Computed values

According to MACE-MPA-0+D3(BJ) (machine-learned potential), Zn₂ScInAl₂O₈ [No. 12] has a polycrystalline shear wave velocity of 3.883 km s⁻¹ and a θ_D from the mean sound velocity of 579.9 K.
According to GFN1-xTB (tight binding), B₄AsN₃ [No. 215] has a polycrystalline shear wave velocity of 7.106 km s⁻¹ and a θ_D from the mean sound velocity of 1180 K.
According to PET-OMat-S (machine-learned potential), Hf₃ZrPt₄Ge₄ [No. 215] has a polycrystalline shear wave velocity of 2.179 km s⁻¹ and a θ_D from the mean sound velocity of 269.4 K.
At the PET-OMAD-S (machine-learned potential) level, PdPtAs₄ [No. 14] shows a polycrystalline shear wave velocity of 2.681 km s⁻¹ and a θ_D from the mean sound velocity of 339.8 K.
At the PET-OMat-S (machine-learned potential) level, Mn₃VFe₄Co₄Si₄ [No. 215] shows a polycrystalline shear wave velocity of 3.696 km s⁻¹ and a θ_D from the mean sound velocity of 550.9 K.
According to GGA-PBE, ZnCdIn₄O₈ [No. 216] has a polycrystalline shear wave velocity of 2.741 km s⁻¹ and a θ_D from the mean sound velocity of 380.6 K.
According to PET-OMat-S (machine-learned potential), Al₂B₂P₃N [No. 42] has a polycrystalline shear wave velocity of 5.454 km s⁻¹ and a θ_D from the mean sound velocity of 753.9 K.
According to GGA-PBE, Mg₈Si₃Ge [No. 221] has a polycrystalline shear wave velocity of 4.369 km s⁻¹ and a θ_D from the mean sound velocity of 515.0 K.
According to MACE-MPA-0 (machine-learned potential), CdHg₂Zn₂Te₅ [No. 44] has a polycrystalline shear wave velocity of 1.567 km s⁻¹ and a θ_D from the mean sound velocity of 161.4 K.
At the GGA-PBEsol level, CoIr₂Al₃ [No. 164] shows a polycrystalline shear wave velocity of 3.038 km s⁻¹ and a θ_D from the mean sound velocity of 432.1 K.
At the MACE-MPA-0 (machine-learned potential) level, Hf₆NbVN₈ [No. 10] shows a polycrystalline shear wave velocity of 3.117 km s⁻¹ and a θ_D from the mean sound velocity of 462.5 K.
According to GGA-PBEsol, Sr3MgSe4 [Pm-3m] has a polycrystalline shear wave velocity of 2.587 km s⁻¹ and a θ_D from the mean sound velocity of 281.5 K.
According to GGA-PBE, TiNbP₂ [No. 44] has a polycrystalline shear wave velocity of 4.055 km s⁻¹ and a θ_D from the mean sound velocity of 535.5 K.
According to MACE-MPA-0 (machine-learned potential), Lu₂TaNbO₈ [No. 3] has a polycrystalline shear wave velocity of 2.507 km s⁻¹ and a θ_D from the mean sound velocity of 362.9 K.
According to SevenNet-0 (machine-learned potential), Cd₃ZnTe₃Se [No. 160] has a polycrystalline shear wave velocity of 1.338 km s⁻¹ and a θ_D from the mean sound velocity of 140.2 K.
According to r²SCAN, Mg2BiSb3O12 [Cmm2] has a polycrystalline shear wave velocity of 3.852 km s⁻¹ and a θ_D from the mean sound velocity of 563.9 K.
According to MACE-MPA-0 (machine-learned potential), Sc₃InO₆ [No. 146] has a polycrystalline shear wave velocity of 4.048 km s⁻¹ and a θ_D from the mean sound velocity of 582.9 K.
According to GGA-PBE, HfZrTiGeO8 [Pmmm] has a polycrystalline shear wave velocity of 4.087 km s⁻¹ and a θ_D from the mean sound velocity of 599.1 K.
At the MACE-MPA-0 (machine-learned potential) level, Ga₂AlInO₆ [No. 146] shows a polycrystalline shear wave velocity of 3.704 km s⁻¹ and a θ_D from the mean sound velocity of 564.8 K.
At the EAM (force field) level, Fe₂MoNi₂ [No. 12] shows a polycrystalline shear wave velocity of 2.614 km s⁻¹ and a θ_D from the mean sound velocity of 375.8 K.
At the SevenNet-0 (machine-learned potential) level, Zn₂SnGeO₆ [No. 146] shows a polycrystalline shear wave velocity of 2.171 km s⁻¹ and a θ_D from the mean sound velocity of 328.1 K.
According to PET-OMAD-S (machine-learned potential), Ga₃Al₃As₂N₄ [No. 8] has a polycrystalline shear wave velocity of 3.961 km s⁻¹ and a θ_D from the mean sound velocity of 544.8 K.
According to GFN1-xTB (tight binding), InGaAl₅PAs₆ [No. 8] has a polycrystalline shear wave velocity of 2.502 km s⁻¹ and a θ_D from the mean sound velocity of 295.7 K.
According to SevenNet-0+D3(BJ) (machine-learned potential), MgCdGe₂As₄ [No. 82] has a polycrystalline shear wave velocity of 1.653 km s⁻¹ and a θ_D from the mean sound velocity of 190.6 K.
According to PET-MAD-S 1.6+D3(BJ) (machine-learned potential), HfZr₃Sn₄S₁₆ [No. 10] has a polycrystalline shear wave velocity of 2.524 km s⁻¹ and a θ_D from the mean sound velocity of 292.2 K.
At the GGA-PBEsol level, ScInGa2O6 [R3] shows a polycrystalline shear wave velocity of 3.532 km s⁻¹ and a θ_D from the mean sound velocity of 532.4 K.
According to r²SCAN, Sc₂AlIn₃N₆ [No. 8] has a polycrystalline shear wave velocity of 3.286 km s⁻¹ and a θ_D from the mean sound velocity of 452.8 K.
At the MACE-MPA-0 (machine-learned potential) level, KLi₃Nb₄O₁₂ [No. 146] shows a polycrystalline shear wave velocity of 2.794 km s⁻¹ and a θ_D from the mean sound velocity of 406.0 K.
According to PET-OMat-S (machine-learned potential), Zr4Sc2GaTe2 [Amm2] has a polycrystalline shear wave velocity of 2.731 km s⁻¹ and a θ_D from the mean sound velocity of 323.9 K.
At the GGA-PBEsol level, Sn₃WO₈ [No. 71] shows a polycrystalline shear wave velocity of 3.283 km s⁻¹ and a θ_D from the mean sound velocity of 472.5 K.
At the PET-OMat-S (machine-learned potential) level, HfZr₅C₂N₄ [No. 6] shows a polycrystalline shear wave velocity of 4.281 km s⁻¹ and a θ_D from the mean sound velocity of 611.0 K.
At the MACE-MPA-0+D3(BJ) (machine-learned potential) level, Mg₂Cd₆Se₄Te₃S [No. 8] shows a polycrystalline shear wave velocity of 1.591 km s⁻¹ and a θ_D from the mean sound velocity of 171.5 K.